Compound & Symmetry & Method & Result \\
\hline
AlBa2O5Y & P2_1/c & HSE06 & calculated band gap 5.37 eV \\
Pd5Ga2O8 & C2/m & r2SCAN & ΔH_f -1.03 eV/atom \\